Computed values

Compound	System	Theory	Remark	Result
reaction Ti(CH3CH(CH3)O)* → TiO* + CH3CHCH3* on N/Ti-terminated TiN(100)	-	rev-vdW-DF2	this method missed its lab check	activation energy from the adsorbed reactant 0.87 eV
reaction SiH3N(CH3)2* → N(CH3)2* + SiH3* on Si-terminated tetragonal MoSi2(112) precovered with 4.0 N(CH3)2 per nm²	1.24 nm² cell	rev-vdW-DF2	this method missed its lab check on clean surfaces' barriers; the surface itself rearranges; DFT didn't follow the whole path	activation energy from the adsorbed reactant 1.70 eV; E_TS relative to the gas-phase reactant 1.32 eV
reaction SiCl4* → SiCl3* + Cl* on Si-terminated MnP-type RhSi(011) (axes b < a < c) precovered with 3.8 PF3 per nm²	1.58 nm² cell	rev-vdW-DF2	this method missed its lab check on clean surfaces' barriers	activation energy from the adsorbed reactant 1.33 eV; E_TS relative to the gas-phase reactant 0.91 eV; transition-state destabilization relative to the clean surface, both energies referenced to the gas (positive = less stable) 0.47 eV
CH3OH* → CH2OH* + H* on EtCp-precovered Ru(10-15) (1.8 EtCp/nm²)	1.69 nm² cell	rev-vdW-DF2	this method missed its lab check on clean surfaces' barriers	activation energy from the adsorbed reactant 0.58 eV; reverse activation energy relative to the separately adsorbed products 1.02 eV
Al(CH3)3(ads) → Al(CH3)2(ads) + CH3(ads) on Al3Ta(110) (Al termination, Cl precoverage 8.6 nm⁻²)	1.4 nm² cell	r2SCAN+rVV10//rev-vdW-DF2	the same calculation in rev-vdW-DF2 missed its lab check on clean surfaces' barriers; the surface itself rearranges; the layer rearranges into a lower form than its reference; the layer has a lower arrangement that the search missed; counts from the reactant's rearranged layer; the top may be too high, as its layer is in a higher form than the reactant's; may include a further rebuilding of the surface; only an estimate, as no saddle converged	activation energy from the adsorbed reactant 0.73 eV
CHCHCHCHCHCO* dissociation into CHCHCHCHCH* and CO* on Rh(100)	-	r2SCAN+rVV10//rev-vdW-DF2	the same calculation in rev-vdW-DF2 missed its lab check	activation energy from the adsorbed reactant 0.82 eV
the reaction Si3H8* → SiH3SiH2SiH2* + H* on Si-terminated CoSi2(111) precovered with 4.0 (Cp) per nm²	1.49 nm² cell	rev-vdW-DF2	this method missed its lab check on clean surfaces' barriers; the layer has a lower arrangement that the search missed	activation energy from the adsorbed reactant 1.27 eV; E_TS relative to the gas-phase reactant 0.67 eV
reaction cyclo[CCCH2CCHCHCHCH]* → CH2CCHCHCHCHCC* on Al/Cu-terminated θ-CuAl2(101)	-	RPBE//rev-vdW-DF2	-	activation energy from the adsorbed reactant 1.10 eV
reaction (MeCp)* → cyclo[C(CH2)CHCHCHCH]* + H* on Al-terminated D023-ZrAl3(110)	-	optB88-vdW//rev-vdW-DF2	the same calculation in rev-vdW-DF2 missed its lab check	activation energy from the adsorbed reactant 1.30 eV
the reaction AlH3(N(CH3)3)* → AlH2(N(CH3)3)* + H* on Al/Rh-terminated RhAl(110) precovered with 11.9 F per nm²	1.01 nm² cell	r2SCAN+rVV10//rev-vdW-DF2	the same calculation in rev-vdW-DF2 missed its lab check on clean surfaces' barriers; the surface itself rearranges; the layer rearranges into a lower form than its reference; an adsorbed state may be short-lived; it may split as it lands; the layer has a lower arrangement that the search missed; the saddle has no imaginary mode on a rigid slab; counts from the reactant's rearranged layer; may include a further rebuilding of the surface; the saddle is mainly another motion than the bond's breaking	activation energy from the adsorbed reactant 0.23 eV
the reaction Ta(CH3)3Cl2* → Ta(CH2)(CH3)2Cl2* + H* on Si-terminated TaSi2(10-12) precovered with 6.5 CH3 per nm²	1.53 nm² cell	RPBE//rev-vdW-DF2	the surface itself rearranges; the layer rearranges into a higher form than its reference, and a lower one may exist; a lower path, on which other bonds change too, may exist; the reactant is unbound in this method, so this means little	activation energy from the adsorbed reactant 3.91 eV
IrF6* → IrF5* + F* on Ir(211) already carrying 6.4 × 10¹⁴ CH3/cm²	1.09 nm² cell	r2SCAN+rVV10//rev-vdW-DF2	the same calculation in rev-vdW-DF2 missed its lab check on clean surfaces' barriers	activation energy from the adsorbed reactant 0.27 eV; E_TS relative to the gas-phase reactant -2.71 eV
the reaction Hf(NH2)Cp2Cl* → HfCp2Cl* + NH2* on Hf/N-terminated HfN(100)	-	r2SCAN+rVV10//rev-vdW-DF2	the same calculation in rev-vdW-DF2 missed its lab check	activation energy from the adsorbed reactant 0.79 eV
reaction Ta((CH3)3CN)(N(CH3)2)N* → Ta((CH3)3CN)N* + N(CH3)2* on N-terminated ε-TaN(10-11)	-	r2SCAN+rVV10//rev-vdW-DF2	the same calculation in rev-vdW-DF2 missed its lab check	activation energy from the adsorbed reactant 1.06 eV
HCOOH* → HCOO* + H* on Mo(321) already carrying 3.0 × 10¹⁴ (CH3)3CN/cm²	1.67 nm² cell	r2SCAN+rVV10//rev-vdW-DF2	the same calculation in rev-vdW-DF2 missed its lab check on clean surfaces' barriers; the layer rearranges into a lower form than its reference; the layer has a lower arrangement that the search missed; counts from the reactant's rearranged layer; the search may have missed a lower arrangement of the layer	activation energy from the adsorbed reactant 0.45 eV
SiHCl3* → SiHCl2* + Cl* step on a NiSi(111) slab with Ni/Si termination and 0.6 iPr-dad per nm² already adsorbed	1.54 nm² cell, iPr-dad: 1,4-diisopropyl-1,4-diazabutadiene	RPBE//rev-vdW-DF2	the path may rise further; only an estimate, as no saddle converged; the reactant is unbound in this method, so this means little	activation energy from the adsorbed reactant 0.57 eV
the reaction Si3H8* → SiH3SiHSiH3* + H* on Si-terminated C54-TiSi2(111) precovered with 3.7 N(CH3)2 per nm²	1.36 nm² cell	rev-vdW-DF2	this method missed its lab check on clean surfaces' barriers; an adsorbed state may be short-lived; it may split as it lands; the layer rearranges into a higher form than its reference, and a lower one may exist	activation energy from the adsorbed reactant 0.58 eV
cleavage of CH3CH(CH3)NCCH2* into CH3C(CH3)NCCH2* and H* on Al/Cu-terminated η2-CuAl(001) (setting with b shortest and a longest)	-	rev-vdW-DF2	this method missed its lab check	activation energy from the adsorbed reactant 0.94 eV; E_TS relative to the gas-phase reactant -1.77 eV
reaction SiH3Cl* → SiH3* + Cl* on Si-terminated IrSi(011) (axes b < a < c) precovered with 4.4 PF3 per nm²	1.57 nm² cell	RPBE//rev-vdW-DF2	only an estimate, as no saddle converged; the reactant is unbound in this method, so this means little	activation energy from the adsorbed reactant 1.47 eV
reaction Pt(CH3)2(Cp)* → Pt(CH3)2* + (Cp)* on Pt(111)	-	rev-vdW-DF2	this method missed its lab check; an adsorbate's ring lies on the surface, and has nearly left its metal	activation energy from the adsorbed reactant 0.41 eV
reaction cyclo[C(CHC)CCHCHCH]* → cyclo[C(CH)CCHCHCH]* + C* on Al-terminated Ni2Al3(10-11)	-	rev-vdW-DF2	this method missed its lab check	activation energy from the adsorbed reactant 1.16 eV
SiH3CH3* scission to SiH2CH3* + H* on Si-terminated PtSi (011) (axis convention b < a < c) precovered by 7.6 F nm⁻²	1.58 nm² cell	rev-vdW-DF2	this method missed its lab check on clean surfaces' barriers; the surface itself rearranges; the layer rearranges into a lower form than its reference; it may split as it lands; the layer has a lower arrangement that the search missed; the saddle has no imaginary mode on a rigid slab; counts from the reactant's rearranged layer; the top may be too high, as its layer is in a higher form than the reactant's; may include a further rebuilding of the surface	activation energy from the adsorbed reactant 0.73 eV
decomposition of CH2* to CH* and H* on the Sc/Si-terminated (010) surface of ScSi indexed with c < a < b	-	optB88-vdW//rev-vdW-DF2	the same calculation in rev-vdW-DF2 missed its lab check	activation energy from the adsorbed reactant 0.93 eV
reaction Ru(Me-amd)2(CO)2* → Ru(Me-amd)(CO)2* + Me-amd* on Al/Ru-terminated RuAl(110)	Me-amd: N,N'-dimethylacetamidinate	RPBE//rev-vdW-DF2	-	activation energy from the adsorbed reactant 0.17 eV; E_TS relative to the gas-phase reactant -0.48 eV